the monoclinic SrTaF7 (010) surface in P21/m, #11 (14.4 Å film) was studied in r2SCAN+rVV10+SOC, where its conduction band minimum below the vacuum level equals 3.68 eV. Within HSE, the orthorhombic AcBr2I (001) surface in Cmcm, #63 (9.5 Å film) is found to have a conduction band minimum below the vacuum level of 3.06 eV. the cubic RbKNaSb (110) surface in F-43m, #216 (11.5 Å film) was studied in GGA-PBEsol, where its conduction band minimum below the vacuum level equals 2.25 eV. Within vdW-DF-C09, the (100) surface of CsRbCaCl4 in I4mm (5.3 Å film) is found to have a conduction band minimum below the vacuum level of 0.65 eV. the monoclinic Rb2Cd2SSe2 (110) surface in C2/m, #12 (4.1 Å film) was studied in HSE, where its conduction band minimum below the vacuum level equals 1.90 eV. Within r²SCAN, the trigonal CaAg2Se2 (11-20) surface in P-3m1, #164 (4.3 Å film) is found to have a conduction band minimum below the vacuum level of 3.41 eV. the rhombohedral RbTlI2 (10-10) surface in R-3m, #166 (7.2 Å film) was studied in HSE, where its conduction band minimum below the vacuum level equals 1.74 eV. the rhombohedral MgHg3S3Se (11-20) surface in R3m, #160 (4.2 Å film) was studied in GGA-PBEsol, where its conduction band minimum below the vacuum level equals 4.08 eV. Within HISS, the monoclinic FeSbSe (010) surface in P21/c, #14 (6.0 Å film) is found to have a conduction band minimum below the vacuum level of 4.39 eV. Within MVS, the (11-20) surface of InCrO2 in R-3m (9.0 Å film) is found to have a conduction band minimum below the vacuum level of 3.43 eV. The (010) surface of YGe2NbO6 in Amm2 (9.3 Å film) was studied in SOGGA, where its conduction band minimum below the vacuum level equals 3.43 eV. the monoclinic In5NP2As2 (010) surface in Cm, #8 (4.1 Å film) was studied in r²SCAN, where its conduction band minimum below the vacuum level equals 3.61 eV. Within r2SCAN+rVV10, the (001) surface of LiScF4 in I41/a (5.0 Å film) is found to have a conduction band minimum below the vacuum level of 2.20 eV. A 2D sheet of Ge2SeTe was studied in GGA-PBEsol (remark: doubtful), where its conduction band minimum below the vacuum level equals 3.55 eV. The (110) surface of NaTl2AlF6 in Fm-3m (11.7 Å film) was studied in r2SCAN+rVV10, where its conduction band minimum below the vacuum level equals 2.53 eV. the alpha-CuAlBr4 (101) surface (15.0 Å film) was studied in PBEsol+D3(BJ), where its conduction band minimum below the vacuum level equals 2.96 eV. Within r2SCAN+D3(BJ), the (001) surface of Ca2RhF8 in C2/m (12.7 Å film) is found to have a conduction band minimum below the vacuum level of 6.26 eV. Within HSEsol, the orthorhombic PbBrI (001) surface in Pnma, #62 (10.6 Å film) is found to have a conduction band minimum below the vacuum level of 4.08 eV. the rhombohedral AgTlO2 (11-20) surface in R-3m, #166 (8.6 Å film) was studied in BLYP, where its conduction band minimum below the vacuum level equals 5.01 eV. Within r²SCAN, the (110) surface of SnSeTe in C2/m (3.8 Å film) is found to have a conduction band minimum below the vacuum level of 4.64 eV. A 2D sheet of trigonal TiSnPtSe6 in P312, #149 (2 layers) was studied in r2SCAN+rVV10, where its conduction band minimum below the vacuum level equals 5.39 eV. Neutral v_S (site 4 of 4) in a sheet of W2MoS4Te2 (27-atom cell) was studied in HSE (remark: doubtful), where its conduction band minimum below the vacuum level equals 3.58 eV. the orthorhombic CaPtP (110) surface in Pmc21, #26 (3.8 Å film) was studied in HSE, where its conduction band minimum below the vacuum level equals 1.85 eV. Within GGA-PBEsol, the (100) surface of In4GaAs5 in I-4 (14.2 Å film) is found to have a conduction band minimum below the vacuum level of 3.99 eV.